At the r2SCAN+rVV10 with HSE06 band edges level, a Cr substitutional on Al in ordered Ga<sub>0.5</sub>Al<sub>0.5</sub>Sb (space group P-4m2) (atomically ordered alloy) (remark: a further charge may be stable; this method missed its lab check) shows a highest stable charge state of 0.00 e.

At the hybrid DFT (HSE06) level, a Fe substitutional on Zn in ordered Mg<sub>0.5</sub>Zn<sub>0.5</sub>O (space group Pmc2<sub>1</sub>) (atomically ordered alloy) (remark: this method missed its lab check) shows a highest stable charge state of 1 e and a lowest stable charge state of 0.00 e.

At the hybrid DFT (HSE06) level, a Nb substitutional on Pb in rock salt lead monoselenide (space group Fm-3m) (remark: a further charge may be stable; this method missed its lab check) shows a highest stable charge state of 3 e and a lowest stable charge state of 0.00 e.

According to DD-RSH-CAM, a Cr substitutional on Al in ordered In<sub>0.5</sub>Al<sub>0.5</sub>P (space group P-4m2) (remark: this method missed its lab check) has a highest stable charge state of 0.00 e and a lowest stable charge state of -1 e.

At the DD-RSH-CAM level, a Gd substitutional on Al in aluminium antimonide (remark: a charge may not be stable; a further charge may be stable) shows a highest stable charge state of 2 e and a lowest stable charge state of -1 e.

According to hybrid DFT (HSE06), an Ir substitutional on B in zinc blende boron monophosphide (space group F-43m) (remark: a charge may not be stable) has a highest stable charge state of 2 e.

At the r2SCAN+rVV10 with HSE06 band edges level, Ni at an interstitial site in α-diarsenic triselenide (remark: a lower state may be missing; a further charge may be stable) shows a highest stable charge state of 2 e.

At the r2SCAN with HSE06 band edges level, Na on Zn's site in MgZn3Se4 (space group P-43m) (an ordered alloy) (remark: a further charge may be stable; this method missed its lab check) shows a highest stable charge state of 0.00 e and a lowest stable charge state of -1 e.

According to DD-RSH-CAM, a W substitutional on Hf in ordered Hf<sub>0.5</sub>Zr<sub>0.5</sub>O<sub>2</sub> (space group Cmmm) has a highest stable charge state of 2 e.

At the DD-RSH-CAM level, an In substitutional on Mg in ordered Mg<sub>0.75</sub>Cd<sub>0.25</sub>Te (space group P-43m) (atomically ordered alloy) (remark: this method missed its lab check) shows a highest stable charge state of 1 e and a lowest stable charge state of -1 e.

According to DD-RSH-CAM, Cu on Ge's site in Ge4SeS3 (space group P-1) (an ordered alloy, on the 2i site with 2 S + 1 Se neighbours at a mean 2.48 Å) (remark: this method missed its lab check) has a highest stable charge state of 0.00 e and a lowest stable charge state of -1 e.

According to hybrid DFT (HSE06), a Si substitutional on O in rhombohedral perovskite lanthanum aluminium oxide (remark: a further charge may be stable) has a highest stable charge state of 6 e and a lowest stable charge state of -2 e.

According to r2SCAN with HSE06 band edges, Si on As's site in InAl3As4 (space group P-43m) (an ordered alloy) (remark: a further charge may be stable; this method missed its lab check) has a highest stable charge state of 0.00 e and a lowest stable charge state of -1 e.

According to DD-RSH-CAM, an Ag substitutional on Mo in 3R-moly disulfide has a highest stable charge state of 0.00 e.

According to r2SCAN with HSE06 band edges, a Sc substitutional on Ta in Aurivillius-phase strontium bismuth tantalum oxide (space group Cmc2<sub>1</sub>) (remark: a further charge may be stable) has a highest stable charge state of 0.00 e and a lowest stable charge state of -2 e.

According to r2SCAN with HSE06 band edges, a W substitutional on Al in luzonite-type Ga<sub>0.75</sub>Al<sub>0.25</sub>As (atomically ordered alloy) has a highest stable charge state of 1 e and a lowest stable charge state of -1 e.

At the hybrid DFT (HSE06) level, a Pt substitutional on Sb in orthorhombic diantimony triselenide (space group Pnma) (4c site, 6-fold coordinated by selenium, average site–Se distance 2.95 Å) (remark: a further charge may be stable) shows a highest stable charge state of 3 e.

According to hybrid DFT (HSE06), Ni at an interstitial site in ordered ZnSe<sub>0.25</sub>S<sub>0.75</sub> (space group P-43m) (atomically ordered alloy) (remark: a lower state may be missing; this method missed its lab check) has a highest stable charge state of 2 e and a lowest stable charge state of 0.00 e.

According to DD-RSH-CAM, Ar at an interstitial site in gallium monophosphide (remark: the carriers may be the host's own; a lower state may be missing; this method missed its lab check) has a highest stable charge state of 2 e and a lowest stable charge state of 0.00 e.

According to DD-RSH-CAM, a Pd substitutional on Cd in zinc blende cadmium monosulfide has a highest stable charge state of 2 e and a lowest stable charge state of -1 e.

At the DD-RSH-CAM level, a K substitutional on Al in ordered In<sub>0.75</sub>Al<sub>0.25</sub>As (space group P-43m) (atomically ordered alloy) shows a highest stable charge state of 1 e and a lowest stable charge state of -2 e.

At the DD-RSH-CAM level, a Na substitutional on Al in ordered Ga<sub>0.875</sub>Al<sub>0.125</sub>As (space group F-43m) (atomically ordered alloy) (remark: a further charge may be stable) shows a highest stable charge state of 0.00 e and a lowest stable charge state of -2 e.

At the r2SCAN+rVV10 with HSE06 band edges level, Ti at an interstitial site in ordered AlSb<sub>0.5</sub>As<sub>0.5</sub> (space group P-4m2) (atomically ordered alloy) (remark: a lower state may be missing; a further charge may be stable) shows a highest stable charge state of 2 e and a lowest stable charge state of 0.00 e.

According to r2SCAN with HSE06 band edges, a Re substitutional on Li in ferroelectric lithium metaniobate (remark: a further charge may be stable) has a highest stable charge state of 6 e and a lowest stable charge state of 0.00 e.